DFT results

Formula & Space group & Case & Method & Smallest ħω of the three localized He modes in a rigid host lattice [meV] & Energy quantum of the second-highest of the three localised helium vibrations with the host held fixed [meV] & Highest He vibrational frequency ħω in the rigid-lattice approximation [meV] \\
\hline
WSi$_{2}$ & I4/mmm & He bound to the W vacancy, He coordinated by 10 Si and 4 W & r²SCAN & 69 & 69 & 79 \\